Calculated properties

Within r²SCAN+rVV10, the reaction O-H* + HfCp(NMe2)3 → O-Hf(C5H5)(NMe2)2* + HNMe2 (HfCp(NMe2)3 = (cyclopentadienyl)tris(dimethylamido)hafnium) at a full inhibitor layer of bis(dimethylamino)dimethylsilane (bound by SiMe2(NMe2)2 + H* → SiC4H12N* + C2H7N; 2.1 per nm²) on amorphous SiO2 with 4.1 OH per nm² (1.45 nm² cell) (remark: an unconfirmed saddle; one patch of a glass that a learned potential made; the slab has a lower form) is found to have a H–N distance of the forming or breaking bond in the activated complex of 1.03 Å, a Hf–O distance of the forming or breaking bond in the activated complex of 3.12 Å, an O–H distance of the forming or breaking bond in the activated complex of 1.84 Å and a Hf–N distance of the forming or breaking bond in the activated complex of 2.27 Å. Within rev-vdW-DF2//r²SCAN+rVV10, the reaction Sn* + 4 F* + 2 PMe3(g) → Sn vacancy + SnF4(PMe3)2(g) at a top Sn atom (originally bonded to 6 F) on (001)-oriented SnF4 surface (simulation cell with a 1.65 nm² cross-section parallel to the surface) (remark: not checked against measurements) is found to have a net reaction energy per atom removed of 0.87 eV. Within r²SCAN+rVV10//rev-vdW-DF2, Ru(cyclo[CH2CHCHCHCHCH]) adsorbed on Al-terminated RuAl(100) (remark: the same calculation in rev-vdW-DF2 missed its lab check) is found to have a formation energy E_f with respect to solid ruthenium and gaseous CH4 and H2 of 6.81 eV. The reaction Zn(CH3COO)* + F* → Zn vacancy + ZnF(CH3COO)(g) at a top Zn atom (originally bonded to 4 F and 1 O) on fluorine-passivated wurtzite ZnO(10-10) with 11.9 fluorine atoms per nm² (simulation cell with a 1.34 nm² cross-section parallel to the surface) was studied in rev-vdW-DF2//r²SCAN+rVV10 (remark: not checked against measurements; the surface is metastable, as it has a lower form), where its energy to desorb the etch product equals 2.36 eV. B on O's site in HfO2 (Pca21) (on the 4a site with 3 Hf + 1 O neighbours at a mean 2.21 Å) was studied in r²SCAN with HSE06 band edges (remark: a charge may not be stable; the host's gap may be too narrow), where its (2+/+) CTL above the VBM equals 3.87 eV, its (2+/+) CTL below the CBM equals 2.21 eV, its (+/0) CTL above the VBM equals 3.93 eV and its (+/0) CTL below the CBM equals 2.16 eV. Within ωB97M-V//ωB97X-D3(BJ), the gas-phase dissociative electron attachment e⁻ + InF2Cl → InFCl⁻ + F (remark: not checked against measurements) is found to have a 0 K thermochemical threshold energy of 1.18 eV. the gas-phase reaction HfI4 → HfI3 + I was studied in a collision-limit estimate on ωB97M(2)//PBE0-D3(BJ) (remark: not checked against measurements), where its upper bound on log10(k∞/s⁻¹) at 200 °C equals -22.2, its upper bound on log10(k∞/s⁻¹) at 300 °C equals -15.3 and its upper bound on log10(k∞/s⁻¹) at 400 °C equals -10.4. Within HSE06, Si incorporated on the O sublattice in ferroelectric LiO3Ta (No. 161) (μ_i = μ_i(pure element) for every species) (remark: not checked against measurements) is found to have a formation energy at the VBM for charge state +4 of -8.63 eV, a formation energy at the VBM for charge state +2 of 0.17 eV, a formation energy at the VBM for charge state 0 of 9.60 eV and a formation energy at the VBM for charge state -2 of 19.14 eV. Within HSE06, a Si dangling bond (backed by two Ge and one Si) with added F near the interface of HfO2/SiO2 on Si0.75Ge0.25(001) strained to Si (Si0.75Ge0.25 side of interface 4, the lower (001) face of Si0.75Ge0.25 against SiO2, 0.6 Å in) (remark: one site in one model; the site was built around H, so may be tight; a lower structure may be missing; not checked against measurements) is found to have a binding energy (positive if bound) relative to interstitial F 6.5 Å into the Si0.75Ge0.25 (Fermi level at the VBM of Si0.75Ge0.25) of 2.30 eV, a binding energy (positive if bound) relative to interstitial F 6.5 Å into the Si0.75Ge0.25 (Fermi level at mid-gap of Si0.75Ge0.25) of 2.75 eV and a binding energy (positive if bound) relative to interstitial F 6.5 Å into the Si0.75Ge0.25 (Fermi level at the CBM of Si0.75Ge0.25) of 2.23 eV. the step with initial state cyclo[C(C(CH2)2)CH(O)CHC(CH2)CHCH]* and final state cyclo[C(C(CH2)2)CH(O)CHC(CH)CHCH]* + H* on Ru (0001) was studied in r²SCAN+rVV10//rev-vdW-DF2 (remark: the same calculation in rev-vdW-DF2 missed its lab check), where its E_a from the adsorbed reactant equals 1.00 eV. Within CCSD(T)//ωB97X-D3(BJ), the EI fragmentation Rh(CO)(NO) + e⁻ → [NO]⁺ + Rh(CO) + 2e⁻ (gas phase) (remark: not checked against measurements; some of this molecule's thresholds have a large triples correction) is found to have a 0 K thermochemical threshold energy of 11.72 eV. Mo on free-standing pristine 1L 1H-WSe2 under +6% biaxial strain (tensile) (as-landed position, N_sheet = 81 with PBC) was studied in HSE06+rVV10 on r²SCAN+rVV10 geometries (remark: the spin state depends on the k-mesh), where its HOMO energy relative to the vacuum level on the atom's side equals -4.53 eV and its energy of the lowest unoccupied state referenced to the atom-side vacuum level equals -4.19 eV. The 14 Zn atoms in amorphous oxide with a metal composition of In:Ga:Zn = 2:2:1 (quenched, defect-free, sample ID 8) was studied in r²SCAN (remark: such values missed their lab check; a learned potential made the glass), where its mean absolute C_Q(⁶⁷Zn) (all sites) equals 21.7 MHz, its mean absolute ⁶⁷Zn C_Q of the 11 ZnO4 sites equals 21.3 MHz and its mean absolute ⁶⁷Zn C_Q of the 3 ZnO5 sites equals 23.0 MHz. The reaction SiHCl* → Si* + HCl(g) (elimination from an adsorbed fragment; the group's Cl leaves with one of its own H atoms) bridging the two atoms of one dimer (Si and Si) on otherwise uncovered silicon (001) surface with 2×1 periodicity (cell cross-section 2.36 nm² parallel to the surface) was studied in RPBE//r²SCAN+rVV10 (remark: not checked against measurements; the path was followed in a higher electronic state; the products lie above the transition state; the saddle covers only part of the step), where its max(E_j − E_i) over all states i and later states j of the reaction path, including the desorbed state equals 2.09 eV. Within PBEsol, substitutional Cu in bcc Mo (remark: this method missed its lab check) is found to have a change in defect formation energy at -1.5% volumetric strain under hydrostatic deformation of -84 meV, a change in defect formation energy at +1.5% volumetric strain under hydrostatic deformation of 76 meV, a ΔE_f at -2% biaxial strain in the (110) plane of -139 meV, a ΔE_f at +2% biaxial strain in the (110) plane of 92 meV, a change in defect formation energy at -1% strain under uniaxial stress along [100] of -33 meV and a change in defect formation energy at +1% strain under uniaxial stress along [100] of 18 meV. Within HSE06 on r²SCAN geometries, an In atom (bonded to 5 O; to 6 O without the defect; 3.78 Å from the defect) at an O vacancy holding one H (charge +1; as H on metal; the missing O was bonded to 3 In and 1 Ga; nearest metals Ga at 1.7 Å, In at 2.3 Å, In at 2.6 Å, In at 2.7 Å and In at 3.3 Å) in amorphous oxide with a metal composition of In:Ga:Zn = 3:1:1 (remark: such values missed their lab check, which had only other elements; a learned potential made the glass) is found to have a ¹¹⁵In NMR quadrupolar coupling parameter C_Q of 233 MHz. Within ωB97X-D3(BJ), the exit-channel complex of the gas-phase Al(CH3)2Cl + BH3 → AlH(CH3)Cl + BH2CH3 ligand exchange (S = 0) is found to have an Al-C bond length (bond that breaks during the reaction) of 3.37 Å, a Mayer bond order for the aluminum–carbon bond that undergoes cleavage in the reaction of 0.00, a B-H bond length (bond that breaks during the reaction) of 1.30 Å, a Mayer bond order for the boron–hydrogen bond that undergoes cleavage in the reaction of 0.50, an Al-H bond distance (bond that forms during the reaction) of 1.73 Å and a Mayer bond order (MBO) of the Al–H bond created during the reaction of 0.45. Within r²SCAN, Sb incorporated on the Al sublattice in alpha-Al2O3 (No. 167) (spin state with total moment 0 μB for defect charge +2 and 1 μB for defect charge +1) (remark: one charge is never the lowest (negative U); such values missed their lab check) is found to have an emission bandwidth at 0 K for electron capture by a center of charge +2 of 0.79 eV and a luminescence band width at 0 K for capture of a hole by the defect with charge +1 of 0.73 eV. Within DD-r²SCAN, an As-on-B antisite defect paired with an interstitial H atom in cubic AsB (lowest-energy configuration for each charge state) (remark: not checked against measurements) is found to have a lowest diagonal component of the elastic dipole tensor in its principal axes, for charge state +1 and a Fermi level at the valence band edge (positive if it swells the crystal) of 17.1 eV, an intermediate principal value of the force dipole tensor (elastic dipole, positive for dilation of the crystal) in the +1 charge state, E_F at the valence band top of 17.1 eV and a highest elastic dipole principal value for the defect with charge +1, Fermi level at the top of the valence band (expansion positive) of 21.9 eV. Within r²SCAN with a full core hole, an O atom (of a hydroxyl; neighbours Ga at 1.99 Å (which has 5 O), Ga at 2.00 Å (4 O), In at 2.44 Å (6 O); H at 0.970 Å; 0.97 Å from the defect) at interstitial H (charge +1; as a hydroxyl; nearest metals Ga at 2.5 Å, Ga at 2.6 Å, In at 2.9 Å, In at 3.3 Å and Zn at 3.5 Å) in amorphous oxide with a metal composition of In:Ga:Zn = 1:3:2 (remark: such values missed their lab check; a learned potential made the glass) is found to have a ΔE_onset (O K-edge XAS, relative to the same atom without the defect) of 1.88 eV and an O K-edge XANES centroid shift (same atom, with defect minus without) of 0.72 eV. wurtzite AlN co-doped with Mg (8.33% of cation sites) and Zr (8.33% of cation sites) ((0001) film, +2% biaxial strain, one Al40Mg4Zr4N48 SQS) was studied in r²SCAN (remark: the same calculation in r2SCAN+rVV10 missed its lab check), where its ε_∞ perpendicular to c equals 4.60 and its ion-clamped dielectric constant parallel to c equals 4.82. A Si dangling bond (backed by three Si, a centre of the Pb family) near the interface of SiO2 on Si0.75Ge0.25(110) strained to Si (0.9 Å into the Si0.75Ge0.25 from interface 1, total charge 0, reaction: Si• + HF → Si-F + H) was studied in HISS (remark: one path at one site in one model; the released atom ends up bonded, not free; not checked against measurements), where its forward reaction barrier equals 1.19 eV, its reverse barrier equals 1.25 eV and its energy of the final state relative to the initial state equals -0.06 eV. A gallium–oxygen divacancy in GaInO4Zn (No. 10) (cation-ordered cell, O site with 2 Ga + 2 Zn neighbours and average bond length 1.99 Å, M = 2 μB at charge +1, M = 1 μB at charge 0) was studied in HSE06 + one-dimensional multiphonon theory (remark: one charge is never the lowest (negative U); the carrier changes its orbital on the way; from an extrapolated curve; other routes probably dominate; depends on where the coupling is taken; such values missed their lab check badly, and real capture can be far faster), where its σ_n (direct multiphonon, 300 K, q = +1) equals 3.1e-17 cm², its σ_n (direct multiphonon, 150 K, q = +1) equals 9.4e-18 cm², its σ_n (direct multiphonon, 450 K, q = +1) equals 7.4e-17 cm², its electron capture coefficient C_n at 300 K by direct multiphonon capture, initial charge state +1 equals 7.2e-10 cm³/s and its activation energy of the electron capture cross-section near 300 K, charge state +1 equals 0.06 eV. Within HSE06, interstitial F in zinc-blende InAs (F-43m) (remark: a lower state may be missing; spin-orbit coupling matters here, and is left out; a charge may not be stable; this method missed its lab check) is found to have a (+/-) CTL above the VBM of 0.04 eV and a (+/-) CTL below the CBM of 0.39 eV.